First-principles data

Within r2SCAN+rVV10, Au2MoCO6 in P-1 is found to have a largest atomic magnetic moment of 0.56 Bohr magnetons, a μ_0M_s of 0.01 T, an absolute value of the spin polarization at EF of 43 % and an E(lowest non-FM order) − E(FM) of -14 meV per magnetic atom.